{"formula": "triclinic TaV5Nb intermetallic", "sg": "No. 2", "case": "at 5 GPa", "xc": "DFT (r2SCAN)", "DOS within ~0.4 eV of EF [states/eV per atom]": 1.415}
{"formula": "rhombohedral Cr5Al2CN2", "sg": "No. 166", "case": "spins antiparallel between neighbouring (11-20) planes", "xc": "DFT (r2SCAN)", "DOS within ~0.4 eV of EF [states/eV per atom]": 0.432, "highest spin magnetic moment among all atomic sites [Bohr magnetons]": 2.459, "ΔE vs. ferromagnetic start [meV per Cr atom]": -100.8}
{"formula": "orthorhombic TaNb2MoS8 (tantalum niobium molybdenum sulfide)", "sg": "No. 25", "case": "uniaxially strained by +1% along [100], zero transverse strain", "xc": "GFN1-xTB (tight binding)", "remark": "doubtful: this method may have relaxed the cell to another structure than the given one", "DOS within ~0.4 eV of EF [states/eV per atom]": 0.717, "stress along the uniaxial loading direction (positive for tension) [GPa]": 1.197}
{"formula": "Ag3GeS4", "sg": "Pmn21", "case": "+1% uniaxial strain along [001]", "xc": "r2SCAN-L", "DOS within ~0.4 eV of EF [states/eV per atom]": 0.619}
{"formula": "hexagonal Ti6Al3C2N", "sg": "No. 182", "case": "-1.5% equibiaxial strain in (0001)", "xc": "DFT (r2SCAN)", "DOS within ~0.4 eV of EF [states/eV per atom]": 0.408, "E(ε) − E(0) [meV atom⁻¹]": 6.895, "mean in-plane normal stress in the tension-positive convention [GPa]": -5.070}
{"formula": "cubic V12Sn2SiGe", "sg": "No. 202", "case": "at the lattice parameters of V12Mo2SiGe", "xc": "DFT (r2SCAN)", "DOS within ~0.4 eV of EF [states/eV per atom]": 1.137}
{"formula": "HfVSe2Te2", "sg": "P3m1", "xc": "MGGAC", "DOS within ~0.4 eV of EF [states/eV per atom]": 0.356, "spin polarization around the Fermi energy [%]": 55.07, "highest spin magnetic moment among all atomic sites [Bohr magnetons]": 1.673}
{"formula": "trigonal Nb5CrC3N3", "sg": "No. 156", "xc": "EV93", "DOS within ~0.4 eV of EF [states/eV per atom]": 0.462}
{"formula": "cubic CuVO3 (copper vanadium oxide)", "sg": "No. 204", "case": "-2% equibiaxial strain in (001)", "xc": "DFT (PBEsol)", "DOS within ~0.4 eV of EF [states/eV per atom]": 0.490, "E(ε) − E(0) [meV atom⁻¹]": 12.23, "mean in-plane normal stress in the tension-positive convention [GPa]": -10.17}
{"formula": "monoclinic Nb2Se5 (niobium selenide)", "sg": "No. 12", "xc": "SCAN+rVV10", "DOS within ~0.4 eV of EF [states/eV per atom]": 0.357}
{"formula": "MoMn3Pd12", "sg": "P4/mmm", "case": "at 1.5 GPa", "xc": "DFT (PBEsol)", "DOS within ~0.4 eV of EF [states/eV per atom]": 0.869, "spin polarization around the Fermi energy [%]": 20.37, "highest spin magnetic moment among all atomic sites [Bohr magnetons]": 3.771}
{"formula": "orthorhombic Cu2PtNiAl4 intermetallic", "sg": "No. 74", "xc": "DFT (LDA)", "DOS within ~0.4 eV of EF [states/eV per atom]": 0.247}
{"formula": "rhombohedral CuGa4MnSe8 (copper gallium manganese selenide)", "sg": "No. 160", "case": "at the lattice parameters of CuIn4MnSe8", "xc": "r2SCAN+rVV10", "DOS within ~0.4 eV of EF [states/eV per atom]": 0.203, "spin polarization around the Fermi energy [%]": 71.18, "highest spin magnetic moment among all atomic sites [Bohr magnetons]": 4.261}
{"formula": "TiMo3S6Te2", "sg": "P3m1", "case": "on the lattice of ZrMo3S6Te2", "xc": "rev-vdW-DF2", "DOS within ~0.4 eV of EF [states/eV per atom]": 0.255}
{"formula": "monoclinic TaNb10 intermetallic", "sg": "No. 12", "case": "+1.5% equibiaxial strain in (001), other strain components zero", "xc": "DFT (r2SCAN)", "DOS within ~0.4 eV of EF [states/eV per atom]": 1.413, "E(ε) − E(0) [meV atom⁻¹]": 8.714, "mean in-plane normal stress in the tension-positive convention [GPa]": 5.391}
{"formula": "monoclinic HfZr2PtTe8 (hafnium zirconium platinum telluride)", "sg": "No. 10", "xc": "SCAN", "DOS within ~0.4 eV of EF [states/eV per atom]": 0.274}
{"formula": "trigonal V4S5Se2Te", "sg": "No. 156", "xc": "DFT (LDA)", "DOS within ~0.4 eV of EF [states/eV per atom]": 0.652, "spin polarization around the Fermi energy [%]": -11.98, "highest spin magnetic moment among all atomic sites [Bohr magnetons]": 0.821}
{"formula": "orthorhombic Co7AgCuSn3 intermetallic", "sg": "No. 44", "xc": "DFT (r2SCAN)", "DOS within ~0.4 eV of EF [states/eV per atom]": 0.680, "spin polarization around the Fermi energy [%]": -55.68, "highest spin magnetic moment among all atomic sites [Bohr magnetons]": 2.192}
{"formula": "trigonal Hf4SnS9Te", "sg": "No. 156", "xc": "r2SCAN+D3(BJ)", "DOS within ~0.4 eV of EF [states/eV per atom]": 0.141}
{"formula": "YLu5Ru4Ni2", "sg": "I4/mmm", "xc": "DFT (r2SCAN)", "DOS within ~0.4 eV of EF [states/eV per atom]": 0.494}
{"formula": "orthorhombic NbCr5Mo6 intermetallic", "sg": "No. 71", "xc": "r2SCAN+rVV10", "DOS within ~0.4 eV of EF [states/eV per atom]": 0.583}
{"formula": "Cu2NCl", "sg": "P-6m2", "xc": "rev-vdW-DF2", "DOS within ~0.4 eV of EF [states/eV per atom]": 0.775, "spin polarization around the Fermi energy [%]": 3.85, "highest spin magnetic moment among all atomic sites [Bohr magnetons]": 0.616}
{"formula": "tetragonal ZrPtS4 (zirconium platinum sulfide)", "sg": "No. 109", "xc": "r2SCAN-L", "DOS within ~0.4 eV of EF [states/eV per atom]": 0.395}
{"formula": "Ru2Ir9Co", "sg": "P4/mmm", "xc": "LDA (VWN)", "DOS within ~0.4 eV of EF [states/eV per atom]": 0.989, "spin polarization around the Fermi energy [%]": -0.20}
{"formula": "NbP6O12", "sg": "R-3", "xc": "DFT (r2SCAN)", "DOS within ~0.4 eV of EF [states/eV per atom]": 0.290}
{"formula": "La2Al", "sg": "Pnma", "xc": "DFT (PBEsol)", "DOS within ~0.4 eV of EF [states/eV per atom]": 1.054}
{"formula": "RuAuNi4Si6", "sg": "Pmm2", "xc": "OFR2", "DOS within ~0.4 eV of EF [states/eV per atom]": 0.303}
{"formula": "tetragonal Pd3Ge (palladium germanide)", "sg": "No. 140", "case": "at 9 GPa", "xc": "WC", "remark": "doubtful: the average over energy may be far from the value at the Fermi level itself, and can even change the other way", "DOS within ~0.4 eV of EF [states/eV per atom]": 0.303}
{"formula": "Sc4GeSe3", "sg": "P2/c", "case": "-3% biaxial strain in the (001) plane, other dimensions held", "xc": "DFT (r2SCAN)", "DOS within ~0.4 eV of EF [states/eV per atom]": 0.387, "E(ε) − E(0) [meV atom⁻¹]": 24.17, "mean in-plane normal stress in the tension-positive convention [GPa]": -6.519}
{"formula": "monoclinic CePd2Al3In5 intermetallic", "sg": "No. 8", "case": "+1.5% equibiaxial strain in (100)", "xc": "DFT (r2SCAN)", "DOS within ~0.4 eV of EF [states/eV per atom]": 0.396, "spin polarization around the Fermi energy [%]": 35.08, "highest spin magnetic moment among all atomic sites [Bohr magnetons]": 1.017}
{"formula": "cubic TaFe3 intermetallic", "sg": "No. 225", "xc": "PBEsol+SOC", "DOS within ~0.4 eV of EF [states/eV per atom]": 0.634, "highest spin magnetic moment among all atomic sites [Bohr magnetons]": 2.539, "highest atom-resolved orbital moment mL in absolute value [Bohr magnetons]": 0.075}
{"formula": "tetragonal BaVNiAs2 (barium vanadium nickel arsenide)", "sg": "No. 119", "case": "uud state", "xc": "DFT (r2SCAN)", "DOS within ~0.4 eV of EF [states/eV per atom]": 0.470, "spin polarization around the Fermi energy [%]": 13.41, "highest spin magnetic moment among all atomic sites [Bohr magnetons]": 1.604, "energy relative to the ferromagnetically initialized solution [meV per V atom]": -0.140}